r2SCAN with HSE06 band edges gives B on O's site in Zn2SnO4 in P4122 (on the 8d site with 2 Zn + 2 Sn neighbours at a mean 2.11 Å, in the growth that favours it most, with chemical potentials relative to the elements of -2.44 eV for B and -2.81 eV for O) (remark: a lower state may be missing; an unsure finite-size correction; not checked against measurements) a charge-state +5 formation energy (EF at the VB maximum) of -6.58 eV.
r2SCAN-D4//ωB97X-D3(BJ) gives the homogeneous gas-phase protolytic reaction between Sn(CH3)4 and PH3 producing Sn(CH3)3(PH2) and CH4 (remark: the same calculation in ωB97M-V missed its lab check on activation energies) a ΔH‡(298 K) relative to separated reactants on the singlet surface of 203.2 kJ mol⁻¹.
HSE06 ΔSCF on r2SCAN+rVV10 geometries gives a surface Zr atom (bonded to 6 O; 1.4 Å below the adsorbate-free surface's top heavy atom) beside intact adsorbed acetone on hydroxylated monoclinic ZrO2(-111), with 4.5 bridging OH per nm² (coverage 0.75 per nm²) (remark: its lab check passed, but had no case like this; its calibration, in a metal, may not carry over; a bond of the surface opens; less sure for a transition metal in a compound) a BE(Zr 3d5/2) relative to E_vac of the surface prior to adsorption (single-line experimental calibration) of 186.54 eV.
ωB97M-V//r2SCAN+rVV10 gives the etch step (*Ge)3GeF + H2O(g) → (*Ge)3Ge(OH) + HF(g) (H2O replacing F) on Ge(111) covered by 1 ML F (one per top Ge atom) (1.25 nm² cell) (remark: r2SCAN+rVV10 missed its lab check on barriers) a barrier height measured from the adsorbed state of 0.72 eV, a relative energy of the transition state, with the separated reactants as zero of 0.14 eV, an Ea,rev (from the adsorbed products) of 0.46 eV and an overall barrier height with desorption, max(Ej − Ei) for state j after state i of 0.72 eV.
HSE06 ΔSCF on r2SCAN geometries predicts that an In atom (with a share of the trapped electrons; neighbours O at 2.12, 2.32, 2.41, 2.41, 2.53 and 2.64 Å; nearest metal In at 2.87 Å; 2.83 Å from the defect) at interstitial H (charge -1; as a hydroxyl; nearest metals In at 2.5 Å, In at 2.5 Å, Zn at 2.5 Å, In at 2.8 Å and In at 3.0 Å) in amorphous In-Ga-Zn oxide (In:Ga:Zn = 4:1:1) (remark: not checked against measurements; a learned potential made the glass; metals trap two of the electrons, and in HSE06 such forms are almost never as stable as charge +1; includes a lasting rearrangement of the glass; without the cell's charged background, about 0.2 eV higher per unit of positive charge) has an In 3d chemical shift in binding energy, referenced to the average of all In sites in the defect-free film of 0.03 eV.
r2SCAN gives C on O's site with added H near the interface of amorphous Al2O3 on β-Ga2O3(-201) (3.4 Å into the β-Ga2O3 from interface 1) (remark: one site in one model; includes a wider rearrangement of the stack; an unsure charge correction; its depth differs with its charge; not checked against measurements) a binding energy (positive if bound) relative to interstitial H 4.3 Å into the β-Ga2O3 (Fermi level at mid-gap of β-Ga2O3) of -0.29 eV.
r2SCAN+rVV10 gives the etch step (*Si)SiBr3 + HBr(g) → *SiH + SiBr4(g) (HBr breaking the last Si-Si back bond; once the site has reacted with 2 HBr) on Si(111) with a monolayer of H (one on each outermost Si atom) (1.15 nm² cell) (remark: not checked against measurements; may include the relief of strain in an etched pit) a ΔE_rxn with reactants and products at infinite separation of -1.29 eV, a reaction energy from separated reactants to adsorbed products of -1.70 eV and an energy required to desorb the volatile reaction product of 0.40 eV.
ωB97M-V//ωB97X-D3(BJ) predicts that the homogeneous gas-phase protolytic reaction between Ti(CH3)Cl3 and N2H4 producing Ti(NH2NH)(CH3)Cl2 and HCl (remark: this method missed its lab check on activation energies; the saddle lies below the separated products) has a ΔH‡(298 K) relative to separated reactants on the singlet surface of 4.7 kJ mol⁻¹.
rev-vdW-DF2 gives the elementary step *Si3H8 → *SiH3SiHSiH3 + *H over Sc/Si-terminated ScSi(010) (lattice parameters ordered c < a < b) (remark: not checked against measurements) a reaction energy at infinite separation of the adsorbed species of -0.12 eV.
r2SCAN+rVV10 gives the band of the symmetric Si-C stretch of CH3 bonded to Si (mixed with the symmetric Si-O stretch of O bonded to two Si; one mode per cell) at the reacting site after the step O-H* + SiMe3(NMe2) → O-SiMe3* + HNMe2 on α-quartz SiO2(10-10) slab with vicinal silanols at 7.6 per nm² (1.3 nm² cell) (remark: such values missed their lab check in r2SCAN+rVV10; the product may have lower forms; less sure, as it couples to atoms that were held) a harmonic normal-mode frequency of 599 cm-1 and a harmonic frequency with H replaced by D of 549 cm-1.
harmonic transition-state theory on rev-vdW-DF2 predicts that cyclo[CCCH2CH2CCHCH2CH]* + O* → cyclo[CCCH2CH2CCCH2CH]* + OH* on Ir(100) (remark: this method missed its lab check on barriers) has a 200 °C forward rate constant per site at unit coverages, log10(k/s⁻¹) of 1.6, a 300 °C forward rate constant per site at unit coverages, log10(k/s⁻¹) of 3.6, a 400 °C forward rate constant per site at unit coverages, log10(k/s⁻¹) of 5.1 and a log10 of the site-normalized backward rate constant in s⁻¹ at unit coverages, 300 °C of -1.4.
detailed balance with unit sticking on optB88-vdW//rev-vdW-DF2 gives Al(CH3)Cl2 adsorbed on Al-terminated Ni2Al3(10-11) (remark: the same calculation in rev-vdW-DF2 missed its lab check on binding energies) a log10 of the desorption rate constant in s⁻¹ at 200 °C of -8.3, a log10 of the desorption rate constant in s⁻¹ at 300 °C of -3.9 and a log10 of the desorption rate constant in s⁻¹ at 400 °C of -0.9.